{"compound": "reaction Al(CH3CH(CH2)CH3)2(iPr-amd)* → Al(CH3CH(CH2)CH3)(iPr-amd)* + CH3CH(CH2)CH3* on Al-terminated NiAl(100)", "system": "iPr-amd: N,N'-diisopropylacetamidinate", "method": "rev-vdW-DF2", "length of the breaking Al-C bond in the transition state [angstrom]": 3.45, "magnitude of the imaginary vibrational wavenumber at the saddle point, slab kept rigid [cm⁻¹]": 22, "q_ads(TS), net Bader charge [e]": -3.14, "zero-point vibrational energy correction to the forward reaction barrier [eV]": -0.06}
{"compound": "the reaction Al(CH2CHCH2)Cl* → AlCl* + CH2CHCH2* on Al-terminated Ni2Al3(10-11)", "method": "rev-vdW-DF2", "length of the breaking Al-C bond in the transition state [angstrom]": 2.76, "magnitude of the imaginary vibrational wavenumber at the saddle point, slab kept rigid [cm⁻¹]": 65, "zero-point vibrational energy correction to the forward reaction barrier [eV]": 0.01}